Q: What does PET-OMAD-S (machine-learned potential) give for AlGaN<sub>3</sub>Sc (P3m1)?
A: The formation energy is -1.17 eV/atom.